{"formula": "Cs2TiClBr5", "sg": "I4mm", "xc": "r2SCAN meta-GGA", "remark": "doubtful", "harmonic mean of the directional hole effective masses [mₑ]": 1.321}
{"formula": "MnTaMoIr", "sg": "F-43m, cubic", "xc": "WC", "density of states within about 0.2 eV of the Fermi energy [states/eV per atom]": 0.844, "Fermi-surface average of vF [10⁵ m/s]": 2.744, "spin polarization around the Fermi energy [%]": 67.18, "highest spin moment of any atom [μ_B]": 2.966}
{"formula": "Cu6SnMoS8", "sg": "F-43m, cubic", "case": "at 6 GPa", "xc": "LC-ωPBE", "calculated minimum vertical band gap [eV]": 6.685}
{"formula": "Hf2ZrVMn2Si4", "sg": "Cm, monoclinic", "case": "+2.4% uniaxial strain parallel to [010]", "xc": "HSE06 hybrid DFT", "density of states within about 0.2 eV of the Fermi energy [states/eV per atom]": 0.374, "energy relative to the unstrained structure [meV per atom]": 5.696, "uniaxial stress (tension positive) [GPa]": 4.782}
{"formula": "Co3Cu5", "sg": "P4/mmm, tetragonal", "xc": "HSE06 hybrid DFT", "net magnetic moment μ [μ_B/atom]": 0.75}
{"formula": "Co2RhNi2Al5", "sg": "P4mm, tetragonal", "xc": "WC", "calculated VBM–CBM gap [eV]": 0.00}
{"formula": "MgTi3C", "sg": "Pm-3m", "xc": "r2SCAN meta-GGA", "ΔHf [eV per atom]": -0.42}
{"formula": "V4Re", "sg": "I4/m, tetragonal", "xc": "DFT (PBEsol)", "average volume per atom [Å^3/atom]": 13.3}
{"formula": "ordered Y3Sc0.5In0.5N4", "sg": "P2/m, monoclinic", "xc": "MACE-MPA-0 (machine-learned potential)", "Voigt–Reuss–Hill shear modulus [GPa]": 109.6, "polycrystalline Young's modulus (Hill) [GPa]": 266.4, "Poisson's ratio (Voigt–Reuss–Hill average)": 0.215, "isotropic aggregate VP [km s⁻¹]": 7.155, "S-wave velocity of the polycrystalline material [km s⁻¹]": 4.309, "elastic Debye temperature θD [K]": 586.4}
{"formula": "sulvanite-type NbCu3Te4", "xc": "DFT (PBEsol)", "calculated VBM–CBM gap [eV]": 0.85}
{"formula": "MgTi2O4 spinel", "sg": "Fd-3m, cubic", "case": "under biaxial strain of -1.2% in the (111) plane", "xc": "SOGGA", "average volume per atom [Å^3/atom]": 10.5}
{"formula": "B4N3Sb", "sg": "Amm2", "case": "on the lattice of B4N3As", "xc": "HSE03", "calculated VBM–CBM gap [eV]": 0.00}
{"formula": "BaAl2Ti2O8", "sg": "P-3, trigonal", "xc": "DFT (PBEsol)", "lowest q = 0 optical phonon frequency ν_opt (minus sign if imaginary) [1/cm]": 82.87, "mean electronic dielectric constant ε∞": 3.098, "static refractive index n(0) averaged over directions": 1.760, "optical birefringence (extraordinary minus ordinary)": 0.006}
{"formula": "magnesium orthotitanate (Mg2TiO4)", "sg": "Imma, orthorhombic", "xc": "GW (G₀W₀@PBEsol)", "calculated minimum vertical band gap [eV]": 6.479}
{"formula": "Ti2MoNi", "sg": "P4/mmm", "case": "on the lattice of Ti2MoPd", "xc": "r2SCAN meta-GGA", "density of states within about 0.2 eV of the Fermi energy [states/eV per atom]": 0.908, "Fermi-surface average of vF [10⁵ m/s]": 3.100, "Voigt–Reuss–Hill shear modulus [GPa]": 38.60, "polycrystalline Young's modulus (Hill) [GPa]": 105.1, "elastic stiffness c13 [GPa]": 71.62, "elastic stiffness c33 [GPa]": 217.1}
{"formula": "ordered BaSn0.5Ge0.5O3", "sg": "P4/mmm, tetragonal", "case": "under biaxial strain of +1.2% in the (001) plane", "xc": "rSCAN", "energy relative to the unstrained structure [meV per atom]": 3.422, "half-trace of the in-plane stress tensor (compression negative) [GPa]": 3.715}